Computed values

r²SCAN+rVV10 run on CO₂ + chlorinated monoclinic HfO₂(1̄11) system with 2.3 terminal and 6.9 bridging Cl per nm², not dissociated, surface concentration 0.76E14 cm-2 (remark: not checked against measurements) finished: adsorption energy (negative if bound) = -0.24 eV
transition-state theory on r²SCAN+rVV10 run on a single Cu adatom on Cu(111) with Ni in a quarter of its top layer (remark: not checked against measurements; the added element's arrangement is assumed) finished: jump rate per path along the easiest diffusion direction at 25 °C = 8.7e+08 s⁻¹, jump rate per path along the easiest diffusion direction at 100 °C = 4.1e+09 s⁻¹, jump rate per path along the easiest diffusion direction at 250 °C = 2.4e+10 s⁻¹, jump rate per path along the easiest diffusion direction at 400 °C = 6.4e+10 s⁻¹